Calculated properties

crystal; space group; case; theory; remark; result; measured
ScAgP2Se6; P-31c; sheet, 4 layers; LDA; doubtful: the cell may not be fully relaxed; electron affinity 4.2 eV; -
ordered Sn0.5Ge0.5Se2; P-42c; neutral point defect Sn_Ge, supercell size: 24 atoms; HSE06; -; "theoretical widest DOS gap near the Fermi level EF 1.525 eV; theoretical energy separation between the highest filled and lowest empty states 1.525 eV"; -
Ca4LaSe5; I4/mmm; -; SOGGA; -; density of electronic states g(E) within roughly 0.2 eV on either side of the Fermi level 0.168 states/eV per atom; -
ScNi4Au; F-43m; point defect Zn_Ni, 6.25% Zn substitution; HSEsol; -; density of electronic states g(E) within roughly 0.4 eV on either side of the Fermi level 0.480 states/eV per atom; -
Zr4AuSnC2; P-6m2; neutral point defect C_i, supercell size: 32 atoms; r2SCAN+SOC; -; density of electronic states g(E) within roughly 0.4 eV on either side of the Fermi level 0.419 states/eV per atom; -
(100)-oriented YNiCuSi2 surface; I-4m2; 11.8 Å thick film; r2SCAN+rVV10; -; electron work function 4.4 eV; -
Ti2Ag; I4/mmm; -; r²SCAN; -; "cell length a 2.932 Å; cell length c 11.92 Å"; a = 2.95 Å (MoSi2 type (C11b))
Ag2In; P-62m; point defect Cd_In (site 1 of 2), sublattice concentration 1/9; PBEsol; doubtful: the k-mesh, or the interpolation on it, may be too coarse; density of electronic states g(E) within roughly 0.4 eV on either side of the Fermi level 0.245 states/eV per atom; -